Simulation summary

| crystal | symmetry | system | method | remark | direct multiphonon capture cross-section at 300 K (electron capture at charge +2) [cm²] |
|---|---|---|---|---|---|
| HfO2 | Pca21 | C on O's site, on the O site with 4 Hf neighbours at a mean 2.18 Å, net spin 0 μB at charge +2 and 1 μB at charge +1, in a metastable form at charge +1 | DD-r²SCAN + one-dimensional multiphonon theory with HSE06 coupling | it has rearranged away from the named sites; from an extrapolated curve; such values missed their lab check badly, and real capture can be far faster | 1.9e-15 |